Simulation summary

When Nb$_5$TaC$_6$ [R32] (-1.5% (0001) biaxial strain, out-of-plane dimension fixed) is calculated with DFT-PBEsol, the density of states within about 0.4 eV of the Fermi level is 0.410 states/eV per atom, the energy relative to the unstrained cell is 11.72 meV/atom and the mean in-plane stress, positive in tension is -9.877 GPa. We ran DFT-r2SCAN on Pd$_9$HfSi$_2$ [P4/mmm] and found that its density of states within about 0.4 eV of the Fermi level is 0.319 states/eV per atom, its shear modulus (Hill average) is 74.31 GPa, its Young's modulus (Hill average) is 197.5 GPa, its elastic constant C11 is 264.7 GPa, its elastic constant C12 is 160.0 GPa and its elastic constant C13 is 154.1 GPa. We ran DFT-HSE06 on Hf3Ta5N8 [Amm2] and found that its density of states within about 0.4 eV of the Fermi level is 0.264 states/eV per atom. When Nb15Al [Pm-3m] is calculated with DFT-PBEsol, the density of states within about 0.4 eV of the Fermi level is 1.142 states/eV per atom.